Simulation summary

## silicon in #194, substitutional Te on the Si site at the I3 (T2) (0001) stacking fault, charge 0, relative to its site in the bulk
PBEsol on rescaled r²SCAN geometries (VASP) results
remark: not checked against measurements
relative energy of the site with local hexagonal stacking at a distance of 1.2 Å from the middle of the fault: 0.035 eV
segregation energy in a cubic-stacked layer 2.0 Å from the fault centre: -0.038 eV

## silicon carbide in #186, selenium substituting for silicon at a double Shockley-type stacking fault on (0001), (6,2) in Zhdanov notation,, 4H polytype, Zhdanov numbers counted towards the Si face, charge 0, relative to its cubic site in the bulk
r²SCAN (VASP) results
remark: not checked against measurements; a lower structure may be missing
site energy at 0.9 Å from the fault center toward the anion face (cubic stacking): 0.039 eV
site energy at 1.6 Å from the fault center toward the cation face (cubic stacking): 0.034 eV
site energy at 3.5 Å from the fault center toward the anion face (cubic stacking): 0.081 eV
site energy at 4.1 Å from the fault center toward the cation face (cubic stacking): 0.043 eV
site energy E$_{site}$ in hexagonal (ABA) stacking at a distance of 13.5 Å from the central plane of the fault in the anion-face direction: 0.284 eV